First-principles data

When the initial uptake of (1,3-cyclohexadiene)(p-cymene)ruthenium with no inhibitor on bare Ru(0001) surface relative to amorphous HfO2 with 6.7 OH nm⁻² (precursor at 10 Pa) is calculated with transition-state theory on r2SCAN+rVV10 (no better than guessing on published processes) (remark: this method missed its lab check on sticking probabilities; first steps on ideal surfaces, not a film's selectivity; one patch of a glass that a learned potential made; the limits are for a further step that takes 1 s or no time; this approach missed its lab check on selectivity; uptake on HfO2 may be too low; uptake on Ru(0001) may be too high), the lower bound on the orders of magnitude by which uptake is faster on Ru(0001) than on HfO2 at 150 °C is 0.0, the lower bound on the orders of magnitude by which uptake is faster on Ru(0001) than on HfO2 at 250 °C is 3.5, the lower bound on the orders of magnitude by which uptake is faster on Ru(0001) than on HfO2 at 350 °C is 4.0, the upper bound for the uptake rate on Ru(0001) relative to that on HfO2, as log10, at 150 °C is 8.8, the upper bound for the uptake rate on Ru(0001) relative to that on HfO2, as log10, at 250 °C is 11.0 and the upper bound for the uptake rate on Ru(0001) relative to that on HfO2, as log10, at 350 °C is 12.5.